Computed values

## VRb3S4 in Pnma, orthorhombic
r²SCAN+rVV10 results
stiffness coefficient c44: 8.5 GPa
stiffness coefficient c55: 9.6 GPa
stiffness coefficient c66: 8.6 GPa

## Mg2Ga5 in C2/m
DFT (r2SCAN) results
stiffness coefficient c11: 79.3 GPa
stiffness coefficient c12: 49.4 GPa
stiffness coefficient c13: 45.9 GPa
stiffness coefficient c22: 72.3 GPa
stiffness coefficient c23: 52.1 GPa
stiffness coefficient c33: 69.5 GPa

## Zr4C2ON in P2/m, monoclinic
DFT (r2SCAN) results
stiffness coefficient c46: 17.8 GPa

## AuNi3C in Pm-3m, cubic
DFT (r2SCAN) results
stiffness coefficient c11: 350 GPa
stiffness coefficient c12: 158 GPa
stiffness coefficient c44: 59.1 GPa